| formula | symmetry | system | theory | energy of substitution [eV] |
|---|---|---|---|---|
| NbTaSi2C4 | #156 | Ga_Si center (site 1 of 2), on 1 of 8 sublattice sites | PET-OMat-S (machine-learned potential) | 0.7 |